- alpha-aluminium oxide, Pt(Al) center: DFT-HSE06 r_min(Pt–O), charge state q = +2 1.90 angstrom, Pt off-site displacement, q = +2 0.09 angstrom, r_min(Pt–O), charge state q = +1 1.98 angstrom, Pt off-site displacement, q = +1 0.09 angstrom, r_min(Pt–O), charge state q = 0 1.99 angstrom, Pt off-site displacement, q = 0 0.03 angstrom
- alpha-gallia (R-3c, no. 167), Pt(Ga) center: DFT-r2SCAN r_min(Pt–O), charge state q = +2 1.97 angstrom, Pt off-site displacement, q = +2 0.15 angstrom, r_min(Pt–O), charge state q = +1 2.02 angstrom, Pt off-site displacement, q = +1 0.13 angstrom
- wurtzite zinc(II) oxide, Pt(i) center: DD-RSH-CAM (remark: this charge state isn't settled) r_min(Pt–O), charge state q = +4 2.02 angstrom, r_min(Pt–O), charge state q = +2 2.02 angstrom
- romarchite (stannous oxide), Pt(Sn) center: DD-RSH-CAM r_min(Pt–O), charge state q = 0 2.00 angstrom, Pt off-site displacement, q = 0 0.93 angstrom